lutetium-doped wurtzite AlN (41.7% of cation sites), stress-free, single Al28Lu20N48 special quasirandom structure, lowest-barrier path found without constraints for polarization reversal in 48 formula units by r²SCAN+rVV10 => volume per cation at the transition state 25.49 Å3, c/a ratio in the transition-state geometry 1.510, calculated E_g (at the transition state) 2.95 eV